Simulation summary

Li3BrICl in Cc by GW (G0W0 from PBEsol) -> computed Eg 6.5 eV
monoclinic CsAuTeSe₂ in C2/c, No. 15 by PBEsol -> harmonic mean of the directional hole effective masses 0.419 mₑ, GH 8.10 GPa, Young's modulus (Voigt–Reuss–Hill average) 21.03 GPa, VRH Poisson's ratio 0.299, vL (polycrystal) 2.095 km/s, transverse sound velocity vt of the polycrystalline aggregate 1.123 km/s